DFT results

We ran HSE06 with spin-orbit coupling where it matters, at 300 K on strontium tin oxide (Sr₂SnO₄) (P4₂/ncm) and found that its n-type DOS effective mass md* at the HSE06 level is 0.39 m0.

We ran GW (G₀W₀@r2SCAN) on cubic CaSiO3 perovskite (Pm-3m) and found that its calculated E_gap is 7.12 eV.

When barium vanadium nitride (Ba₄VN₄) (P-1) is calculated with DD-r2SCANH with spin-orbit coupling, the minimum direct energy gap less the fundamental gap with the dielectric-dependent hybrid DD-r²SCANH is 0.11 eV.

When Cu3MgFe2O8 (R-3m) is calculated with r2SCAN+U, the B0 is 189 GPa.

We ran r2SCAN+rVV10 on YAl₇Si₁₆O₄₀(O₂)₄ (P1) and found that its B0 is 60 GPa.

When the (001) surface of HfTi2NbO (P4/mmm) is calculated with DFT (r2SCAN), the surface energy σ is 1.77 J/m².

We ran DFT (r2SCAN) on Mg2MoO5 (C2/m) and found that its B0 is 54 GPa.

When the La-Pd-Cu compound La₃PdCu₅ (P-62m) is calculated with DFT (r2SCAN), the density is 7.64 g/cm^3, the signed distance to the hull of all other phases (positive above) is 106 meV atom⁻¹, the cohesive energy (E_coh) is 4.15 eV per atom and the Fermi-level density of states is 0.58 per eV per atom.